{"compound": "Ca2PdPtZn", "space_group": "Imm2", "system": "(010) surface, ending in Ca over PdPtZn", "method": "DFT-r2SCAN", "WF [eV]": 2.3}
{"compound": "SrCaSn", "space_group": "Pnma", "system": "small electron polaron", "method": "DFT-r2SCAN", "remark": "no self-trapped carrier was found", "polaron self-trapping energy [eV]": 0.00}
{"compound": "delafossite LaCuO2", "space_group": "R-3m", "system": "(01-12) surface, ending in O over LaCu, from the bulk band edges", "method": "DFT-r2SCAN", "ionisation energy [eV]": 4.5}
{"compound": "calcite-type zinc carbonate", "system": "small electron polaron", "method": "DFT-r2SCAN", "polaron self-trapping energy [eV]": 0.59, "level position below the CBM [eV]": 2.72, "lattice distortion energy [eV]": 2.13, "migration barrier [eV]": 0.59}
{"compound": "Ga2SiSe", "space_group": "I-42d", "system": "Ga vacancy defect", "method": "r2SCAN with HSE06 band edges", "trap level Et − Ev (+/-) [eV]": 0.37, "trap depth Ec − Et (+/-) [eV]": 1.39, "trap level Et − Ev (-/2-) [eV]": 1.44, "trap depth Ec − Et (-/2-) [eV]": 0.31, "trap level Et − Ev (2-/3-) [eV]": 1.64, "trap depth Ec − Et (2-/3-) [eV]": 0.12}
{"compound": "Bi2Cu2O2TeSe", "space_group": "P4mm", "system": "(100) slab, BiCuOSe termination above BiCuOTe, from the bulk band edges", "method": "DFT-HSE06", "E_vac − E_CBM [eV]": 3.7}
{"compound": "ordered Ga0.25Al1.75O3", "space_group": "R-3", "system": "(0001) slab, GaAl3 termination above 12 O, from the bulk band edges", "method": "DFT-HSE06", "E_vac − E_CBM [eV]": 0.1}
{"compound": "CsCuBr3", "space_group": "C2221", "system": "(001) surface, ending in half a plane of CsBr over Br, from the bulk band edges", "method": "r2SCAN+rVV10", "ionisation energy [eV]": 6.2}
{"compound": "Al2MoO6", "space_group": "P42/mnm", "system": "(100) slab, 3 O termination above Al2Mo", "method": "DFT-r2SCAN", "position of filled surface states above the valence band edge [eV]": 0.57, "half the trace of the surface stress tensor (tensile positive) [N/m]": 0.4}
{"compound": "ordered Hf0.5Zr0.5O2", "space_group": "P21", "system": "(001) slab, O termination above O and Hf, from the bulk band edges", "method": "DFT-HSE06", "E_vac − E_CBM [eV]": 3.0}
{"compound": "Lu2Ge2O7 (lutetium pyrogermanate)", "space_group": "P-1", "system": "Ge self-interstitial", "method": "r2SCAN with HSE06 band edges", "trap level Et − Ev (4+/2+) [eV]": 2.42, "trap depth Ec − Et (4+/2+) [eV]": 2.88, "trap level Et − Ev (2+/0) [eV]": 3.39, "trap depth Ec − Et (2+/0) [eV]": 1.92, "trap level Et − Ev (0/2-) [eV]": 4.34, "trap depth Ec − Et (0/2-) [eV]": 0.97}
{"compound": "ordered Cd0.8Zn0.2S", "space_group": "R3m", "system": "Zn vacancy defect", "method": "r2SCAN with HSE06 band edges", "remark": "further charges may be stable", "E_ZPL (electron capture, initial charge -1) [eV]": 1.01, "Franck–Condon relaxation energy on electron trapping by the -1 charge state [eV]": 0.50, "average vibrational quantum for electron capture by a centre of charge -1 [meV]": 23, "lower bound to the Huang-Rhys S factor for electron capture at a centre in charge state -1": 21.7, "classical activation energy for non-radiative electron capture by a centre of charge -1 [eV]": 0.13, "luminescence peak if a centre of charge -1 captures an electron radiatively [eV]": 0.51}